Calculated properties

Crystal & Symmetry & Theory & Spin polarisation of the current [%] & Lowest plasma frequency of any direction [eV] & Highest plasma frequency of any direction [eV] & Resistivity times mean free path [10⁻¹⁶ Ω m²] & Resistivity times mean free path, along the best axis [10⁻¹⁶ Ω m²] & Resistivity times mean free path, along the worst axis [10⁻¹⁶ Ω m²] \\
\hline
NiAs-type FeN & P6_3/mmc, hexagonal & r²SCAN & 0.0 & 2.32 & 2.56 & 25.0 & 23.3 & 25.9 \\